DFT results

formula	system	method	remark	result
gaseous Fe(C4H6)	name: (butadiene)iron	CCSD(T)//ωB97X-D3(BJ)	not checked against measurements; a ground state's spin is unsure	EA_ad 0.51 eV; vertical detachment energy (VDE) of the anion 0.58 eV
gaseous Si(CF3)3	name: tris(trifluoromethyl)silicon	PBE0-D3(BJ)//ωB97X-D3(BJ)	this method's mean absolute error is over its lab check's limit	EA_ad 3.38 eV
gaseous PH(SMe)	name: hydrido(methanethiolato)phosphorus	ωB97M-V//ωB97X-D3(BJ)	not checked against measurements	EA_ad 1.30 eV
gaseous AlMe3(OH2)	name: aquatrimethylaluminium	B2GP-PLYP-D3(BJ)//ωB97X-D3(BJ)	not checked against measurements; more diffuse functions might bind the anion more	EA_ad 0.19 eV; vertical detachment energy (VDE) of the anion 0.25 eV
gaseous SeMe(vinyl)	name: methyl(vinyl)selenium	B2GP-PLYP-D3(BJ)//ωB97X-D3(BJ)	not checked against measurements; the ion is at best metastable	AEA to a weakly bound anionic complex of fragments -0.39 eV; VDE of the anion (dissociated into weakly bound fragments) 2.18 eV
gaseous RuCpMe	name: (cyclopentadienyl)(methyl)ruthenium	PBE0-D3(BJ)//ωB97X-D3(BJ)	not checked against measurements; a ground state's spin is unsure	EA_ad 0.35 eV; vertical detachment energy (VDE) of the anion 0.60 eV
gaseous Zr(vinyl)3	name: trivinylzirconium	ωB97M-V//ωB97X-D3(BJ)	not checked against measurements; a ground state's spin is unsure	adiabatic electron affinity (AEA) for forming the rearranged anion 0.34 eV
gaseous OEt	name: ethoxyl radical	ωB97M-V//ωB97X-D3(BJ)	a structure keeps a stray imaginary mode	EA_ad 1.55 eV
gaseous NCO	name: the neutral radical of the isocyanato ligand	r²SCAN-D4//ωB97X-D3(BJ)	this method's mean absolute error is over its lab check's limit	EA_ad 3.35 eV
gaseous triaz	name: the neutral radical of the 1,3-diisopropyltriazenido ligand	PBE0-D3(BJ)//ωB97X-D3(BJ)	this method's mean absolute error is over its lab check's limit	EA_ad 1.69 eV
gaseous Hf(SiH3)Cl2	name: dichloro(silyl)hafnium	ωB97M-V//ωB97X-D3(BJ)	not checked against measurements; a ground state's spin is unsure	EA_ad 1.34 eV
gaseous GaMe3(AsH3)	name: (arsine)trimethylgallium	CCSD(T)//ωB97X-D3(BJ)	not checked against measurements; the ion is at best metastable; a dipole-bound anion wouldn't show in this basis	EA_ad -0.03 eV
gaseous Ti(NH2)(NMe2)	name: amido(dimethylamido)titanium	B2GP-PLYP-D3(BJ)//ωB97X-D3(BJ)	not checked against measurements; a structure keeps a stray imaginary mode; spin-contaminated	EA_ad 0.22 eV
gaseous ZnEt(OSiMe3)	name: ethyl(trimethylsiloxo)zinc	r²SCAN-D4//ωB97X-D3(BJ)	not checked against measurements; the ion is at best metastable	EA_ad 0.08 eV; vertical detachment energy (VDE) of the anion 1.16 eV
gaseous SnMe(NH2)3	name: triamido(methyl)tin	ωB97M-V//ωB97X-D3(BJ)	not checked against measurements; the ion is at best metastable	EA_ad -0.19 eV; vertical detachment energy (VDE) of the anion 1.08 eV
gaseous C5H5 (SMILES [C]1=CC=CC1)	-	ωB97M-V//ωB97X-D3(BJ)	not checked against measurements	EA_ad 1.26 eV
gaseous MoOBr	name: bromooxomolybdenum	r²SCAN-D4//ωB97X-D3(BJ)	not checked against measurements; a ground state's spin is unsure	EA_ad 1.30 eV; vertical detachment energy (VDE) of the anion 1.31 eV
gaseous pyridazine	-	CCSD(T)//ωB97X-D3(BJ)	more diffuse functions might bind the anion more; the ion is at best metastable; a dipole-bound anion wouldn't show in this basis	EA_ad -0.07 eV
gaseous In(nPr)	name: propylindium	ωB97M-V//ωB97X-D3(BJ)	not checked against measurements	EA_ad 0.17 eV
gaseous SiMe2Cl2	name: dichlorodimethylsilane	r²SCAN-D4//ωB97X-D3(BJ)	this method's mean absolute error is over its lab check's limit; the ion is at best metastable	EA_ad 0.02 eV
gaseous IrMe(CO)	name: carbonyl(methyl)iridium	PBE0-D3(BJ)//ωB97X-D3(BJ)	not checked against measurements; includes a large, rough spin-orbit shift	EA_ad 2.09 eV
gaseous IrMeF	name: fluoro(methyl)iridium	r²SCAN-D4//ωB97X-D3(BJ)	not checked against measurements; includes a large, rough spin-orbit shift; a ground state's spin is unsure	adiabatic electron affinity (AEA) for forming the rearranged anion 2.29 eV
gaseous Rh(C4H6)	name: (butadiene)rhodium	CCSD(T)//ωB97X-D3(BJ)	not checked against measurements; a ground state's spin is unsure	EA_ad 0.65 eV; vertical detachment energy (VDE) of the anion 0.83 eV
gaseous S(O)H	name: hydridooxosulfur	ωB97M-V//ωB97X-D3(BJ)	-	EA_ad 1.22 eV
gaseous SiH(nBu)	name: butylhydridosilicon	ωB97M-V//ωB97X-D3(BJ)	not checked against measurements	EA_ad 0.64 eV
gaseous P(NHMe)2	name: bis(methylamido)phosphorus	ωB97M-V//ωB97X-D3(BJ)	not checked against measurements	EA_ad 0.53 eV
gaseous Nb(SH)2	name: bis(sulfanyl)niobium	ωB97M-V//ωB97X-D3(BJ)	not checked against measurements; a ground state's spin is unsure	EA_ad 1.43 eV; vertical detachment energy (VDE) of the anion 1.80 eV
gaseous SiHMeCl	name: chlorohydrido(methyl)silicon	CCSD(T)//ωB97X-D3(BJ)	-	EA_ad 1.66 eV
gaseous CF3O	name: trifluoromethoxy radical	B2GP-PLYP-D3(BJ)//ωB97X-D3(BJ)	-	EA_ad 4.50 eV
gaseous CF3CFCCCF3	-	ωB97M-V//ωB97X-D3(BJ)	not checked against measurements	EA_ad 2.85 eV
gaseous SiCl(NH2)3	name: triaminochlorosilane	PBE0-D3(BJ)//ωB97X-D3(BJ)	not checked against measurements; the ion is at best metastable	AEA to a weakly bound anionic complex of fragments -0.76 eV; VDE of the anion (dissociated into weakly bound fragments) 3.12 eV
gaseous C7H7O (SMILES COc1cc[c]cc1)	-	ωB97M-V//ωB97X-D3(BJ)	not checked against measurements	EA_ad 1.12 eV